According to DFT-r2SCAN, TbIn(PO4)2 [I-4m2] has a position of the strongest Raman peak above 50 cm⁻¹ of 1010 cm⁻¹, a Raman scattering efficiency of the strongest peak above 50 cm⁻¹ of 42.7 10⁻⁹ per cm and steradian, a combined scattering efficiency of all Raman peaks above 50 cm⁻¹ (longitudinal optical phonons omitted) of 149.5 10⁻⁹ per cm and steradian, an area fraction of the strongest peak in the Raman spectrum of 29 % and an ω_max(Γ) without LO-TO splitting of 1077 cm⁻¹.